Sn$_{3}$N$_{4}$ (P31c, No. 159), v$_\text{N}^{0}$ (site 2 of 4), supercell of 28 atoms, under nitrogen-rich conditions | LDA | energy of formation: 2.04 eV
Ba$_{3}$Mn$_{2}$O$_{8}$ (R$\bar{3}$m, No. 166), v$_\text{O}^{0}$ (5-fold site), supercell size: 26 atoms, reference: pure elements | r2SCAN | energy of formation: 3.70 eV
In$_{3}$AlSb$_{4}$ (P3m1, No. 156), Sb$_\text{In}^{0}$ (site 3 of 3), supercell size: 32 atoms, reference: pure elements | PBEsol (remark: doubtful) | energy of formation: 1.26 eV
LaScAl$_{2}$O$_{6}$ (Imm2, No. 44), v$_\text{Sc}^{0}$, supercell size: 40 atoms, reference: pure elements | PBE | energy of formation: 11.25 eV
Li4Mg2PbSn (R-3m), neutral Li-on-Sn antisite, 32-atom cell, from the pure elements | PET-OMAD-S (machine-learned potential) | energy of formation: 1.36 eV
Ge$_{13}$Si$_{3}$ (Cm, No. 8), v$_\text{Si}^{0}$ (site 3 of 3), supercell of 32 atoms, under germanium-rich conditions | PET-OMAD-S (machine-learned potential) | energy of formation: 2.18 eV
ZrN (P63/mmc), neutral N interstitial, 36-atom cell, Zr-rich | r2SCAN (remark: doubtful: it includes the strain energy of another functional's geometry) | energy of formation: 7.06 eV
LaCo$_{2}$C$_{2}$ (I4/mmm, No. 139), v$_\text{C}^{0}$, supercell size: 25 atoms, reference: pure elements | SevenNet-l3i5 (machine-learned potential) | energy of formation: 0.35 eV